Within r2SCAN, orthorhombic yttrium bismuth ruthenium oxide (Y2BiRuO8) in Cmmm is found to have a density-of-states mass of conduction electrons of 7.5 mₑ, an effective DOS N_c (T = 300 K) of 5.2e+20 per cm³, a CB1–CB2 separation within the CBM spin channel of 0.38 eV, a hole effective mass of 39 mₑ, a m*_DOS,h of 22 mₑ and a VB effective density of states at room temperature of 2.5e+21 per cm³.
CsFeIO6 in P312 was studied in r2SCAN, where its density-of-states mass of conduction electrons equals 5.7 mₑ, its effective DOS N_c (T = 300 K) equals 3.4e+20 per cm³, its CB1–CB2 separation within the CBM spin channel equals 0.48 eV, its hole effective mass equals 9.3 mₑ, its m*_DOS,h equals 8.9 mₑ and its VB effective density of states at room temperature equals 6.7e+20 per cm³.
Within r2SCAN+U+rVV10, monoclinic barium cobalt bromide (Ba2CoBr6) in P21/c is found to have a density-of-states mass of conduction electrons of 24 mₑ, an effective DOS N_c (T = 300 K) of 2.9e+21 per cm³, a CB1–CB2 separation within the CBM spin channel of 0.47 eV, a hole effective mass of 18 mₑ, a m*_DOS,h of 13 mₑ and a VB effective density of states at room temperature of 1.1e+21 per cm³.
Within r2SCAN+rVV10, C12H16CaCl2N4O4 in C2/c is found to have a density-of-states mass of conduction electrons of 11 mₑ, an effective DOS N_c (T = 300 K) of 9.4e+20 per cm³, an energy difference between the first and second conduction bands of 0.00 eV, a hole effective mass of 29 mₑ, a m*_DOS,h of 25 mₑ and a VB effective density of states at room temperature of 3.1e+21 per cm³.